Q: What does rev-vdW-DF2 give for the decomposition of surface-bound CH2OH to surface-bound HCHO and hydrogen adatom on Pt(111) (remark: not checked against measurements)?
A: The reaction energy at infinite separation of the adsorbed species is 0.37 eV.

Task: estimate the rev-vdW-DF2 result for the decomposition of surface-bound CFO to surface-bound CO and fluorine adatom on W(110).
Answer: r(C···F) of the scissile bond in the transition structure 1.62 Å, ν_imag of the transition state (magnitude, slab frozen) 263 cm-1, Q_ads^TS (Bader, net) -1.34 e and ZPE correction to Ea,fwd -0.04 eV